Computed values

HSE06 with spin–orbit coupling predicts that p-type transport in Ba₂MgC₆O₆N₆ [R-3, No. 148] (remark: The holes are so heavy that they may hop rather than move in bands, which the calculation assumes) has a Seebeck coefficient S at T = 600 K and doping concentration 1e+18 cm⁻³ of 824 uV/K, a Seebeck coefficient S at T = 600 K and doping concentration 1e+19 cm⁻³ of 626 uV/K, a Seebeck coefficient S at T = 600 K and doping concentration 1e+20 cm⁻³ of 427 uV/K and a Seebeck coefficient S at T = 600 K and doping concentration 1e+21 cm⁻³ of 228 uV/K.

r2SCAN with spin–orbit coupling predicts that p-type transport in W₃MoSe₄S₄ [P3m1, No. 156] (remark: The undoped crystal's own electrons and holes change the coefficient by 10 μV/K or more up to 10¹⁹ per cm³ at 900 K, and the second set's often at heavier doping and lower temperature too. Those values hang on the gap, and on giving electrons and holes the same relaxation time. r2SCAN usually makes a gap too narrow. HSE06 gives these bands a gap of 0.96 eV) has a Seebeck coefficient S at T = 600 K and doping concentration 1e+18 cm⁻³ of 516 uV/K, a Seebeck coefficient S at T = 600 K and doping concentration 1e+19 cm⁻³ of 328 uV/K, a Seebeck coefficient S at T = 600 K and doping concentration 1e+20 cm⁻³ of 158 uV/K and a Seebeck coefficient S at T = 600 K and doping concentration 1e+21 cm⁻³ of 67 uV/K.

HSE06 with spin–orbit coupling gives holes in Sr2CaMgSe4 [P2/m] a Seebeck coefficient S at T = 600 K and doping concentration 1e+18 cm⁻³ of 576 uV/K, a Seebeck coefficient S at T = 600 K and doping concentration 1e+19 cm⁻³ of 380 uV/K, a Seebeck coefficient S at T = 600 K and doping concentration 1e+20 cm⁻³ of 198 uV/K and a Seebeck coefficient S at T = 600 K and doping concentration 1e+21 cm⁻³ of 70 uV/K.

r2SCAN with spin–orbit coupling predicts that holes in Sn2SeS3 [Cm] (remark: The undoped crystal's own electrons and holes change the coefficient by 10 μV/K or more up to 10¹⁸ per cm³ at 900 K, and the second set's often at heavier doping and lower temperature too. Those values hang on the gap, and on giving electrons and holes the same relaxation time. r2SCAN usually makes a gap too narrow. HSE06 gives these bands a gap of 1.79 eV) has a Seebeck coefficient S at T = 600 K and doping concentration 1e+18 cm⁻³ of 725 uV/K, a Seebeck coefficient S at T = 600 K and doping concentration 1e+19 cm⁻³ of 527 uV/K, a Seebeck coefficient S at T = 600 K and doping concentration 1e+20 cm⁻³ of 331 uV/K and a Seebeck coefficient S at T = 600 K and doping concentration 1e+21 cm⁻³ of 149 uV/K.